1. Ga2S3 (C2221, No. 20): r²SCAN+rVV10 computed band-gap energy 2.21 eV; vs measured: Ga2S3 (α, monoclinic, Cc): optical gap = 3.44 eV
2. Zr2SnO6 (P-1, No. 2): r²SCAN+rVV10 ρ 6.20 g cm⁻³, signed distance to the hull of all other phases (positive above) 52 meV atom⁻¹, atomisation energy per atom 6.75 eV atom⁻¹
3. Ag2ScSbO5 (P3): r²SCAN+rVV10 ρ 6.38 g cm⁻³, signed distance to the hull of all other phases (positive above) 39 meV atom⁻¹, atomisation energy per atom 4.83 eV atom⁻¹
4. SrCuZnF7 (P-1, No. 2): r2SCAN total magnetic moment per atom 0.00 Bohr magnetons per atom
5. TiIr2O7 (Cmmm, No. 65): r²SCAN+rVV10 largest atomic magnetic moment 0.43 μB, net magnetization 0.00 T, ferromagnetic stabilization energy relative to the lowest competing magnetic order -20 meV per magnetic atom
6. Li2O (P-3), (10-10) surface: r2SCAN surface formation energy 0.55 J m-2
7. Mn2Zn3Sb4 (P-3m1, No. 164): r²SCAN+rVV10 ρ 6.68 g cm⁻³, signed distance to the hull of all other phases (positive above) 114 meV atom⁻¹, atomisation energy per atom 2.59 eV atom⁻¹, electronic density of states at the Fermi level N(E_F) 0.23 per eV per atom
8. Ca2Ga(CN2)2N (P21, No. 4): r2SCAN ΔH_f -0.84 eV atom⁻¹
9. Ti4RuGe (P1, No. 1): r2SCAN ρ 6.32 g cm⁻³, signed distance to the hull of all other phases (positive above) 98 meV atom⁻¹, atomisation energy per atom 5.34 eV atom⁻¹, electronic density of states at the Fermi level N(E_F) 0.59 per eV per atom
10. NaBaOsReO6 (F-43m): HSE06 computed band-gap energy 0.69 eV
11. AlV14N15 (R-3m, No. 166): r2SCAN compression modulus 350 GPa
12. La2FeTe4 (Fd-3m): r²SCAN+rVV10 total magnetic moment per atom 0.57 Bohr magnetons per atom